* Au<sub>5</sub>Hg (space group C2/m, no. 12): DFT (r2SCAN) calculated density 18.12 g/cc, energy above the lowest-energy combination of other phases 34 meV atom⁻¹, atomisation energy per atom 2.90 eV per atom, N(E<sub>F</sub>) 0.28 per eV per atom
* K<sub>2</sub>Na(BF<sub>4</sub>)F<sub>2</sub> (space group I-42m, no. 121): DFT (r2SCAN) calculated density 2.50 g/cc, atomisation energy per atom 4.50 eV per atom
* Zn<sub>2</sub>NBr (space group Pna2<sub>1</sub>, no. 33): DFT (r2SCAN) calculated density 5.17 g/cc, energy above the lowest-energy combination of other phases -105 meV atom⁻¹, atomisation energy per atom 2.78 eV per atom
* NaCaP (space group Pnma, no. 62): r2SCAN+rVV10 calculated density 2.31 g/cc, atomisation energy per atom 3.28 eV per atom
* AgMoO<sub>2</sub>(AsO<sub>4</sub>) (space group P2<sub>1</sub>2<sub>1</sub>2<sub>1</sub>, no. 19): DFT (r2SCAN) calculated density 5.05 g/cc, energy above the lowest-energy combination of other phases 0 meV atom⁻¹, atomisation energy per atom 4.62 eV per atom
* ReSi (space group P213): DFT (r2SCAN) calculated density 13.13 g/cc, energy above the lowest-energy combination of other phases 52 meV atom⁻¹, atomisation energy per atom 6.40 eV per atom, N(E<sub>F</sub>) 0.62 per eV per atom; vs experiment: density = 13.04 g/cm³ (X-ray)
* In2GaAl5As8 (space group P-42m): r2SCAN+rVV10 calculated density 4.49 g/cc, energy above the lowest-energy combination of other phases 5 meV atom⁻¹, atomisation energy per atom 3.74 eV per atom
* K<sub>2</sub>BrCl<sub>5</sub> (space group P2<sub>1</sub>/m, no. 11): r2SCAN+rVV10 calculated density 2.57 g/cc, energy above the lowest-energy combination of other phases -4 meV atom⁻¹, atomisation energy per atom 2.51 eV per atom
* Pd<sub>3</sub>B (space group Pnma, no. 62): DFT (r2SCAN) calculated density 10.78 g/cc, energy above the lowest-energy combination of other phases -8 meV atom⁻¹, atomisation energy per atom 4.89 eV per atom, N(E<sub>F</sub>) 0.36 per eV per atom; vs experiment: density = 10.925 g/cm³ (X-ray)
* Ca<sub>2</sub>PdGe<sub>3</sub> (space group P6/mmm, no. 191): DFT (r2SCAN) calculated density 5.12 g/cc, energy above the lowest-energy combination of other phases -39 meV atom⁻¹, atomisation energy per atom 4.06 eV per atom, N(E<sub>F</sub>) 0.21 per eV per atom
* Sc<sub>3</sub>Cd<sub>4</sub> (space group R-3, no. 148): DFT (r2SCAN) calculated density 6.41 g/cc, energy above the lowest-energy combination of other phases 16 meV atom⁻¹, atomisation energy per atom 2.63 eV per atom, N(E<sub>F</sub>) 0.71 per eV per atom
* PdGa2Cl6 (space group Fm-3m): r2SCAN+rVV10 calculated density 3.58 g/cc, energy above the lowest-energy combination of other phases 504 meV atom⁻¹, atomisation energy per atom 2.75 eV per atom
* BaSnN2 (space group R-3m): DFT (r2SCAN) calculated density 7.41 g/cc, energy above the lowest-energy combination of other phases 319 meV atom⁻¹, atomisation energy per atom 3.92 eV per atom
* K<sub>3</sub>Si<sub>3</sub>B<sub>2</sub>O<sub>10</sub>Cl (space group P2<sub>1</sub>2<sub>1</sub>2, no. 18): DFT (r2SCAN) calculated density 2.70 g/cc, energy above the lowest-energy combination of other phases 10 meV atom⁻¹, atomisation energy per atom 5.82 eV per atom
* Na<sub>2</sub>ScH<sub>4</sub> (space group R-3m, no. 166): r2SCAN+rVV10 calculated density 1.55 g/cc, energy above the lowest-energy combination of other phases 145 meV atom⁻¹, atomisation energy per atom 2.62 eV per atom, N(E<sub>F</sub>) 0.26 per eV per atom
* CsPdH3 (space group P63/mmc): DFT (r2SCAN) calculated density 4.44 g/cc, energy above the lowest-energy combination of other phases 35 meV atom⁻¹, atomisation energy per atom 2.60 eV per atom, N(E<sub>F</sub>) 0.07 per eV per atom